We ran GGA-PBEsol on Nb4AlC2P (space group P-6m2) and found that its D(E) averaged from about 0.2 eV below to about 0.2 eV above EF is 0.368 states/eV per atom, its GH is 129.9 GPa, its Young's modulus (Voigt–Reuss–Hill average) is 321.2 GPa, its C11 is 351.9 GPa, its C12 is 98.42 GPa and its C13 is 152.9 GPa.

When V6PtCd (space group Pm-3) is calculated with GGA-PBEsol (remark: doubtful: the average over energy may be far from the value at the Fermi level itself, and can even change the other way), the D(E) averaged from about 0.2 eV below to about 0.2 eV above EF is 1.395 states/eV per atom.

When MoCu3 (space group P4/mmm) (fixed TaCu3 cell) is calculated with N12-SX, the D(E) averaged from about 0.2 eV below to about 0.2 eV above EF is 0.458 states/eV per atom and the average band velocity magnitude at EF is 6.015 10⁵ m/s.

We ran LDA on Hf3S4Te2 (space group P-3m1) and found that its D(E) averaged from about 0.2 eV below to about 0.2 eV above EF is 0.272 states/eV per atom.

We ran rev-vdW-DF2 on HfTaGaC (space group P-3m1) ((11-20) biaxial strain, ε = -0.5%) and found that its D(E) averaged from about 0.2 eV below to about 0.2 eV above EF is 0.288 states/eV per atom.

We ran GGA-PBEsol on CuNiH3 (space group Pm-3m) and found that its D(E) averaged from about 0.2 eV below to about 0.2 eV above EF is 0.148 states/eV per atom.

We ran r²SCAN on Ba2AgAu4As3 (space group P-4m2) and found that its D(E) averaged from about 0.2 eV below to about 0.2 eV above EF is 0.296 states/eV per atom.

We ran r2SCAN+D3(BJ) on Nb3Te2 (space group I4/mmm) (-2% biaxial strain in the (001) plane) and found that its D(E) averaged from about 0.2 eV below to about 0.2 eV above EF is 0.423 states/eV per atom, its total energy per atom referenced to zero strain is 15.34 meV/atom and its mean in-plane normal stress in the tension-positive convention is -5.709 GPa.

We ran HSEsol on MnNi2 (space group Fd-3m) (remark: not the ground state) and found that its D(E) averaged from about 0.2 eV below to about 0.2 eV above EF is 0.503 states/eV per atom, its DOS spin polarization near EF is -55.81 % and its maximum site-projected spin moment is 4.282 Bohr magnetons.

When In3NAs2 (space group P3m1) (-1.5% uniaxial strain along [0001]) is calculated with HSE, the D(E) averaged from about 0.2 eV below to about 0.2 eV above EF is 0.080 states/eV per atom.

When CoS (space group F-43m) is calculated with OFR2, the D(E) averaged from about 0.2 eV below to about 0.2 eV above EF is 1.104 states/eV per atom and the average band velocity magnitude at EF is 4.419 10⁵ m/s.

We ran r²SCAN on YbNi2Si2 (space group I4/mmm) ((100) biaxial strain, ε = -0.75%) and found that its D(E) averaged from about 0.2 eV below to about 0.2 eV above EF is 1.319 states/eV per atom, its total energy per atom referenced to zero strain is 1.268 meV/atom and its mean in-plane normal stress in the tension-positive convention is -1.889 GPa.

We ran GGA-PBEsol on ZrTa2Si2 (space group P4/mbm) and found that its D(E) averaged from about 0.2 eV below to about 0.2 eV above EF is 0.246 states/eV per atom, its GH is 123.5 GPa, its Young's modulus (Voigt–Reuss–Hill average) is 305.6 GPa, its C11 is 377.0 GPa, its C12 is 87.83 GPa and its C13 is 127.4 GPa.

We ran GGA-PBEsol on ScSbSe (space group P4/nmm) and found that its D(E) averaged from about 0.2 eV below to about 0.2 eV above EF is 0.396 states/eV per atom, its GH is 41.03 GPa, its Young's modulus (Voigt–Reuss–Hill average) is 100.8 GPa, its C11 is 137.4 GPa, its C12 is 49.12 GPa and its C13 is 18.74 GPa.

When ordered YTe0.5Se0.5 (space group P4mm) is calculated with HSE, the D(E) averaged from about 0.2 eV below to about 0.2 eV above EF is 0.405 states/eV per atom and the average band velocity magnitude at EF is 6.050 10⁵ m/s.

When MgGa5 (space group P-62m) is calculated with r²SCAN (remark: doubtful), the D(E) averaged from about 0.2 eV below to about 0.2 eV above EF is 0.349 states/eV per atom.